| Compound | Space group | Theory | Cell parameter a [Å] | c [Å] | Density [g/cm3] | Average distance from each atom to its closest neighbor [Å] | experiment |
|---|---|---|---|---|---|---|---|
| As3Sn4 | R-3m, no. 166 | GGA-PBEsol | 4.082 | 35.89 | 6.729 | 2.802 | a = 4.09, c = 36.06 Å (laitakarite type) |